First-principles data

At the r2SCAN molecular dynamics level, one impact of a neutral 25 eV Ar atom on hydroxylated monoclinic HfO2(-111), with 2.3 terminal OH and 2.3 bridging OH per nm², after adding 6.1 HF per nm² (incident along the normal, aimed at a point 0.1 Å from the highest Hf atom, on a line that passes 1.56 Å from H 0.9 Å above the top and 1.62 Å from H 0.8 Å above the top, slab at 0 K) (remark: not checked against measurements; a longer run might end differently; one trajectory, not a mean) shows a number of lost slab bonds between the atoms that remain, after relaxing of 1 and a N<sub>new</sub>, new bonds in the slab between remaining atoms after relaxing of 1.
According to r2SCAN molecular dynamics, one impact of a neutral 25 eV Ar atom on hydroxylated α-cristobalite SiO<sub>2</sub>(101) surface (4.9 ≡Si–OH per nm²) with HCl added at 4.9 per nm² (normal incidence, aimed 0.1 Å from the highest Si atom, on a line passing 1.42 Å from Cl 2.3 Å above the top and 0.07 Å from H 0.8 Å above the top, slab at 0 K) (remark: not checked against measurements; one trajectory, not a mean) has a number of lost slab bonds between the atoms that remain, after relaxing of 1 and a N<sub>new</sub>, new bonds in the slab between remaining atoms after relaxing of 1.